DFT results

ωB97M-V//ωB97X-D3(BJ) run on the gas-phase dissociative ionization e⁻ + nOctSH → CH3CH2CH2CH2CH2CH2CH2CHSH⁺ + H + 2 e⁻, parent molecule: 1-octanethiol (remark: not checked against measurements) finished: thermochemical threshold Eth(0 K) = 10.54 eV
CCSD(T)//ωB97X-D3(BJ) run on gas-phase dissociative electron attachment e⁻ + BMeF2 → BF2 + CH3⁻ (remark: not checked against measurements) finished: thermochemical threshold Eth(0 K) = 4.61 eV
r2SCAN-D4//ωB97X-D3(BJ) run on gas-phase ion-pair formation e⁻ + InMe(acac) → InMe⁺ + acac⁻ + e⁻, acac: acetylacetonato (remark: not checked against measurements) finished: thermochemical threshold Eth(0 K) = 7.10 eV
ωB97M-V//ωB97X-D3(BJ) run on gas-phase dissociative ionization e⁻ + IrCp(CO)2 → Ir(CO)2 + Cp⁺ + 2 e⁻ (remark: not checked against measurements) finished: thermochemical threshold Eth(0 K) = 12.33 eV
r2SCAN-D4//ωB97X-D3(BJ) run on gas-phase dissociative ionization e⁻ + Zn(OH)(acac) → Zn(acac) + OH⁺ + 2 e⁻, acac: acetylacetonato (remark: not checked against measurements) finished: thermochemical threshold Eth(0 K) = 17.07 eV
ωB97M-V//ωB97X-D3(BJ) run on gas-phase dissociative ionization e⁻ + Al(CH2Ph)Cl2 → AlCl2⁺ + CH2Ph + 2 e⁻ (remark: not checked against measurements) finished: thermochemical threshold Eth(0 K) = 10.83 eV
r2SCAN-D4//ωB97X-D3(BJ) run on the gas-phase dissociative electron attachment e⁻ + BH2Et → BHEt + H⁻ (remark: not checked against measurements) finished: thermochemical threshold Eth(0 K) = 3.54 eV
CCSD(T)//ωB97X-D3(BJ) run on dissociative attachment of a free electron to an isolated WCl molecule producing W and Cl⁻ (remark: not checked against measurements; a ground state's spin is unsure) finished: thermochemical threshold Eth(0 K) = 0.62 eV